Computed values

Calculations on PS₂SeZn [C2/m] with r²SCAN yield a net moment of 0.00 μB per atom. Calculations on AlAs₂Zr₆ [P6̄2m] with r²SCAN yield a net moment of 0.00 μB per atom. With r²SCAN, we obtain for rock-salt CrN [Fm3̄m] a net moment of 0.00 μB per atom. Calculations on pyrite-type NiP₂ with r²SCAN yield a net moment of 0.00 μB per atom. Calculations on O₈VZr₄ [C2] with r2SCAN+U+rVV10 yield a net moment of 0.00 μB per atom. Calculations on B₂Ni₇Y₃ [P6₃/mmc] with r²SCAN yield a net moment of 0.00 μB per atom. Calculations on GeNiSb [Pbca] with r2SCAN+rVV10 yield a net moment of 0.00 μB per atom. With r2SCANh, we obtain for Bi₁₇CrO₃₆Y₆ [P1] (remark: the magnetic order is undecided) a net moment of 0.05 μB per atom. With r2SCAN+rVV10, we obtain for IrSbSc [F4̄3m] a net moment of 0.00 μB per atom. Calculations on BNi₅Si [Cc] with r²SCAN yield a net moment of 0.00 μB per atom. With r²SCAN, we obtain for AlNbO₄ [P4̄2₁m] a net moment of 0.00 μB per atom. With r²SCAN, we obtain for LaRh2Zn4 [I4/mmm] a net moment of 0.00 μB per atom.